First-principles data

interstitial carbon near the interface of nitridated SiO₂ on 4H-polytype SiC(112̄0), d = 0.9 Å from interface 2 into the a-SiO₂, bonded to 1 N (charge +2), bonded to 1 H, 1 O and 2 Si (charge -2) by r²SCAN (remark: one site in one model; the defect moves or rebonds away from this site; the same calculation in HSE06 missed its lab check) → effective U for charge state 0 2.31 eV
interstitial H near the interface of HfO2 on GaAs(110), 0.2 Å into the GaAs from interface 2, the lower (110) face of GaAs against HfO2, bonded to 1 O at charge +1, bonded to 2 Hf at charge -1 by HISS (remark: one site in one model; its depth differs with its charge; the same calculation in HSE06 missed its lab check) → effective U for charge state 0 -1.86 eV
interstitial H near the Si(001)/Si₂N₂O interface, 0.4 Å from interface 2 in a-Si₂N₂O, bonded to 1 N for q = +1 and to 1 N for q = -1 by TASK (remark: one site in one model; the H stays a proton, with its electrons on the stack's own atoms; the same calculation in HSE06 missed its lab check) → effective U for charge state 0 -0.87 eV
Te on Si's site near the interface of pseudomorphic Si0.75Ge0.25 on Si(001), 2.0 Å on the Si side of interface 1, site bonded to 4 Si atoms by HSE06 (remark: one site in one model; this method missed its lab check) → effective U for charge state +1 0.25 eV
O vacancy near the o-HfO₂(100)/a-SiO₂ interface, 0.6 Å from interface 1 in a-SiO₂, coordinated by 1 Hf and 1 Si by HISS (remark: one site in one model; the same calculation in HSE06 missed its lab check) → effective U for charge state +1 -1.27 eV, effective U for charge state 0 2.84 eV
interstitial H near the interface of amorphous Al2O3 on amorphous Si3N4, 4.0 Å into the amorphous Si3N4 from interface 2, bonded to 1 N at charge +1, bonded to 1 N at charge -1 by r²SCAN (remark: one site in one model; the H stays a proton, with its electrons on the stack's own atoms; the same calculation in HSE06 missed its lab check) → effective U for charge state 0 -4.54 eV
interstitial O in a-InGaZnO₄ at a reduced density of 5.53 g/cm³, site average by HSE06 (relaxed in HSE06) (remark: a learned potential made the glass; not checked against measurements, and a related check on crystals missed) → effective U of the defect -0.44 eV
O vacancy near the interface of amorphous HfO₂ on monolayer WSe₂, interface 1, depth 2.0 Å into a-HfO₂, 3 hafnium neighbors by HSE06+D3(BJ) (remark: one site in one model; the defect moves or rebonds away from this site; includes a wider rearrangement of the stack; a lower structure may be missing; this method missed its lab check) → effective U for charge state +1 -0.47 eV
an O vacancy near the interface of Al2O3 on In-terminated InP(001), 5.8 Å into the amorphous Al2O3 from interface 1, the upper cation-terminated (001) face of InP against Al2O3, at a site bonded to 3 Al by HSE06 (remark: one site in one model; a nearby site is lower; a lower state of another sort isn't counted; not converged with the cell's size; a lower structure may be missing; this method missed its lab check) → effective U for charge state +1 -0.58 eV
oxygen vacancy near the interface between amorphous Al₂O₃ and ZnO(112̄0), 3.9 Å from interface 2 on the ZnO side, site with 4 Zn neighbors by HSE06 (remark: one site in one model; this method missed its lab check) → effective U for charge state +1 -0.51 eV
O vacancy near the interface of Hf₀.₅Zr₀.₅O₂/SiO₂ on the Si(001) substrate, 2.6 Å deep in a-SiO₂ on the lower Si(001) face, interface 4, 2 Si neighbours by TASK (remark: one site in one model; includes a wider rearrangement of the stack; not converged with the cell's size; the same calculation in HSE06 missed its lab check) → effective U for charge state +1 -1.26 eV
H interstitial near the a-SiO₂/β-Ga₂O₃(2̄01) interface, within amorphous SiO₂, 1.6 Å off interface 2, attached to 1 O in charge state q = +1, to 1 Ga in charge state q = -1 by r²SCAN (remark: one site in one model; the H stays a proton, with its electrons on the stack's own atoms; its depth differs with its charge; the same calculation in HSE06 missed its lab check) → effective U for charge state 0 -4.17 eV
C_i point defect near the interface of a-HfO₂ on a-In₃GaZn₂O₈, 0.9 Å into the amorphous In3GaZn2O8 from interface 2, bonded to 3 O at charge +4, bonded to 1 In + 2 O at charge +2 by HSE06 (remark: one site in one model; includes a wider rearrangement of the stack; not converged with the cell's size; its depth differs with its charge; this method missed its lab check) → effective U for charge state +3 -2.51 eV
substitutional La on the Si site near the Si(001) surface covered with Si₄O₅N₂, 1.5 Å from interface 2 in a-Si₄O₅N₂, coordinated by 1 N and 3 O by HISS (remark: one site in one model; the same calculation in HSE06 missed its lab check) → effective U for charge state 0 0.97 eV
interstitial O near the interface of SiO₂ with Al₀.₂₅Ga₀.₇₅N of either polarity, 2.4 Å into the Al0.25Ga0.75N from interface 2, the N face, (000-1), of Al0.25Ga0.75N against SiO2, bonded to 2 Al + 2 Ga at charge +2, bonded to 2 Al + 1 Ga at charge -2 by HISS (remark: one site in one model; includes a wider rearrangement of the stack; not converged with the cell's size; an unsure charge correction; the same calculation in HSE06 missed its lab check) → effective U for charge state -1 -0.98 eV
interstitially incorporated O close to where an amorphous HfO₂ film meets a single layer of WS₂, 0.1 Å into the monolayer WS2 from interface 1, bonded to 1 S at charge 0, bonded to 1 H + 1 Hf at charge -2 by r2SCAN+rVV10 (remark: one site in one model; the defect moves or rebonds away from this site; the same calculation in HSE06 missed its lab check) → effective U for charge state -1 -1.70 eV
interstitial H near the Si(001)/HfO₂ interface, 0.5 Å into the Si from interface 2, the lower (001) face of Si against HfO2, bonded to 1 O at charge +1, bonded to 2 Hf at charge -1 by r²SCAN (remark: one site in one model; its depth differs with its charge; the same calculation in HSE06 missed its lab check) → effective U for charge state 0 -2.51 eV
O_i point defect near the interface of a-HfO₂ on a-InGa₃Zn₂O₈, 0.2 Å into the amorphous InGa₃Zn₂O₈ layer from interface #1, charge-0 geometry bonded to 1 Hf + 1 O + 1 Zn, charge--2 geometry bonded to 1 Hf + 1 In + 1 Zn by HSE06 (remark: one site in one model; includes a wider rearrangement of the stack; the defect moves or rebonds away from this site; not converged with the cell's size; its depth differs with its charge; this method missed its lab check) → effective U for charge state -1 -0.44 eV
N_O defect near the interface between amorphous Al₂O₃ and the amorphous InGaZn₄O₇ beneath it, 1.0 Å from interface 1 in a-InGaZn₄O₇, coordinated by 1 Al, 2 Ga and 1 Zn by r²SCAN (remark: one site in one model; a nearby site is lower; a lower state of another sort isn't counted; includes a wider rearrangement of the stack; not converged with the cell's size; an unsure charge correction; the same calculation in HSE06 missed its lab check) → effective U for charge state +4 -0.91 eV
Mo vacancy near the interface of a-HfO₂ on single-layer MoS₂, 3.0 Å into monolayer MoS₂ from interface 1, site bonded to 6 S by TASK (remark: one site in one model; the carrier is trapped on other atoms nearby; not converged with the cell's size; the same calculation in HSE06 missed its lab check) → effective U for charge state -2 0.70 eV
interstitial O in amorphous In-Ga-Zn oxide (In:Ga:Zn = 1:1:2), at a site where it rests at charge 0 as a peroxide ion, with O bonded to Zn at 1.97 Å, In at 2.17 Å, and O bonded to Zn at 2.06 Å, Zn at 2.06 Å, Zn at 2.41 Å by DD-PBE0 (remark: a learned potential made the glass; not checked against measurements, and a related check on crystals missed; a single hole may be bound too weakly; one site in one model) → effective U of the defect -1.07 eV
a Ga vacancy near the interface of pseudomorphic In0.5Ga0.5As on InP(001), 8.1 Å into the In0.5Ga0.5As from interface 1, at a site bonded to 4 As by r²SCAN (remark: one site in one model; the defect moves or rebonds away from this site; a broken-symmetry spin state; the same calculation in HSE06 missed its lab check) → effective U for charge state -1 -0.14 eV
interstitially incorporated H close to where an amorphous Al₂O₃ film meets a single layer of MoS₂, interface 2, 0.3 Å deep in monolayer MoS₂, binds 1 O when in charge state +1 and 1 S when in charge state -1 by TASK (remark: one site in one model; includes a wider rearrangement of the stack; its depth differs with its charge; the same calculation in HSE06 missed its lab check) → effective U for charge state 0 -3.00 eV
interstitial H near the interface of HfO2/SiO2 on Si(001) (model 2), 0.6 Å into the Si from interface 4, the lower (001) face of Si against SiO2, bonded to 1 O at charge +1, bonded to 1 Hf + 1 Si at charge -1 by TASK (remark: one site in one model; its depth differs with its charge; the same calculation in HSE06 missed its lab check) → effective U for charge state 0 -1.70 eV
interstitial O near the interface of Al2O3 on GaN(0001), 5.9 Å into the GaN from interface 1, the Ga face, (0001), of GaN against Al2O3, bonded to 4 Ga at charge +2, bonded to 3 Ga + 1 N at charge 0 by HISS (remark: one site in one model; includes a wider rearrangement of the stack; the defect moves or rebonds away from this site; the same calculation in HSE06 missed its lab check) → effective U for charge state +1 0.04 eV
nitrogen vacancy near the HfO₂/GaN(0001) interface, 4.1 Å into the GaN from interface 1 (Ga-face (0001) GaN against HfO₂), site bonded to 4 Ga by TASK (remark: one site in one model; the same calculation in HSE06 missed its lab check) → effective U for charge state +2 -0.23 eV, effective U for charge state +1 2.66 eV, effective U for charge state 0 -0.02 eV
O interstitial in an amorphous Ga-Zn mixed oxide (Ga:Zn = 2:1 by moles of metal), at a site where it rests at charge 0 as a peroxide ion, with O bonded to Ga at 1.90 Å, and O bonded to Zn at 2.05 Å, Zn at 2.08 Å, Ga at 2.19 Å by r²SCAN (remark: a learned potential made the glass; not checked against measurements, and a related check on crystals missed; a single hole may be bound too weakly; one site in one model; includes a lasting rearrangement of the glass) → effective U of the defect -0.06 eV
O_i near the interfaces of ZrO₂ with a SiO₂ interlayer on Si(001), in amorphous SiO₂, 0.9 Å from interface 1 (SiO₂ on the top Si(001) surface), bonded to 2 Si for q = +1 and 2 Si for q = -2 by r²SCAN (remark: one site in one model; its rebonding leaves an atom further out short of a bond; the defect moves or rebonds away from this site; not converged with the cell's size; its depth differs with its charge; the same calculation in HSE06 missed its lab check) → effective U for charge state -1 -2.05 eV
interstitial O near the interface of amorphous HfO2 on amorphous In2O3, 1.7 Å into the amorphous HfO2 from interface 2, bonded to 2 In + 1 O at charge +2, bonded to 2 Hf + 1 In at charge -2 by r²SCAN (remark: one site in one model; not converged with the cell's size; its depth differs with its charge; the same calculation in HSE06 missed its lab check) → effective U for charge state +1 -0.23 eV
N on O's site near the interface of amorphous HfO2 on amorphous InGaZn4O7, 2.9 Å into the amorphous InGaZn4O7 from interface 2, at a site bonded to 1 Ga + 3 Zn by TASK (remark: one site in one model; includes a wider rearrangement of the stack; not converged with the cell's size; its depth differs with its charge; the same calculation in HSE06 missed its lab check) → effective U for charge state +4 1.20 eV, effective U for charge state +3 -0.02 eV, effective U for charge state +2 -0.12 eV, effective U for charge state +1 0.26 eV, effective U for charge state 0 -0.25 eV
V_Ga near the Al₂O₃/In₀.₅Ga₀.₅As(001) interface with As termination, interface 1, upper (001) surface of In₀.₅Ga₀.₅As, As-terminated, adjoining Al₂O₃: site 2.4 Å within In₀.₅Ga₀.₅As, bonded to 4 As by HISS (remark: one site in one model; includes a wider rearrangement of the stack; the carrier is trapped on other atoms nearby; not converged with the cell's size; a lower state of another sort isn't counted; the same calculation in HSE06 missed its lab check) → effective U for charge state -1 1.56 eV
Ge vacancy near the interface of pseudomorphic Ge on Si(001), 2.2 Å on the Ge side of interface 1, site bonded to 4 Ge atoms by TASK (remark: one site in one model; the same calculation in HSE06 missed its lab check) → effective U for charge state -1 0.32 eV